[DFT-r2SCAN] WSSe (R3m, No. 160): hole conductivity effective mass (directional harmonic mean) = 0.668 m_e
[PBE0] Al2GaBNP3 (Amm2), neutral O interstitial, 32-atom cell: computed largest eigenvalue gap in the neighborhood of the Fermi level = 1.600 eV, computed energy separation between the highest filled and lowest empty states = 1.600 eV